Computed values

GGA-PBEsol predicts that AuIn2Ti3 (P4/mmm, #123) has a density of states within about 0.2 eV of the Fermi level of 0.934 states/eV per atom, a shear modulus (Hill average) of 60.32 GPa, a Young's modulus (Hill average) of 155.2 GPa, an elastic constant C11 of 183.2 GPa, an elastic constant C12 of 80.96 GPa and an elastic constant C13 of 98.08 GPa. GGA-PBEsol gives Cl8K2PdZn2 (C2/m, #12) a mean distance from the Zn site to its 2 nearest neighbours of 2.176 Å.